First-principles data

| Formula | Space group | Functional | Modulus of elasticity in shear [GPa] | Modulus of elasticity in tension [GPa] | Poisson's coefficient ν | Density [g/cm3] | K [GPa] | Universal anisotropy factor A_U | lab value |
|---|---|---|---|---|---|---|---|---|---|
| Cs2CoCl4 | Pnma | r²SCAN+U+rVV10 | 7.7 | 20.0 | 0.30 | 3.44 | 16.2 | 0.22 | density = 3.34 g/cm³ (K2SO4 type, electron diffraction), bulk modulus = 17 GPa |